DFT results

compound  symmetry  case  method  remark  result
CdMg5S5Se  P3m1  -  PET-OMAD-S (machine-learned potential)  without LO-TO splitting  ω_max(Γ) 380 cm⁻¹
AgF6Na2Tl  R3, rhombohedral  biaxial ε∥ = -2%, (11-20) plane  PET-MAD-S 1.6 (machine-learned potential)  -  energy relative to the unstrained structure 1.832 meV per atom; mean in-plane normal stress in the tension-positive convention -1.019 GPa
CSiSn3  Cm, monoclinic  -  MS-B86bl  -  DOS within ~0.2 eV of EF 0.111 states/eV per atom
AcLaSeTe3Tl2  C2/m, monoclinic  biaxial ε∥ = -1%, (001) plane  PBEsol  -  hole effective mass mh* harmonically averaged over directions 0.265 m_0; energy relative to the unstrained structure 1.046 meV per atom; mean in-plane normal stress in the tension-positive convention -0.469 GPa
Sn2Zn3Se2Te3  Imm2  -  PBEsol  -  DOS within ~0.2 eV of EF 0.246 states/eV per atom
V2MoSe6  P1  Cm order  r²SCAN+D3(BJ)  -  volume per atom 20.2 Å³ per atom
GaIn4P4Sb  Imm2, orthorhombic  -  MACE-MPA-0 (machine-learned potential)  -  Debye temperature (elastic) 252.3 K
InSbF6  C2/m  -  r2SCAN  doubtful  electron effective mass 0.59 m_0